Simulation summary

[LDA] monoclinic NaOH (P21/m), -1.6% uniaxial strain along [001]: computed lowest direct bandgap = 2.656 eV
[PBE0] anatase (TiO2), +1% (110) biaxial strain: computed lowest direct bandgap = 4.614 eV; vs experimental value: unstrained TiO2 (anatase, I41/amd): smallest direct gap = 3.5 eV